DFT results

At the r2SCAN on r2SCAN+rVV10 geometries level, a surface Ir atom (bonded to 9 Ir, and to Cl of the adsorbate; level with the adsorbate-free surface's top heavy atom; one of 4 alike) beside reacted Si2Cl6 (split into Cl2Si (on Ir), Cl3Si (on Ir) and Cl (on Ir)) on bare Ir(111) surface (0.98 nm⁻² coverage) (remark: other products may be lower) shows a Bader charge of Ir (ground state) of 0.06 e, a Bader charge of Ir (with the core hole, counting its charge) of -0.10 e and a range of the initial-state Ir 4f7/2 shifts over the like atoms (highest less lowest) of 0.14 eV.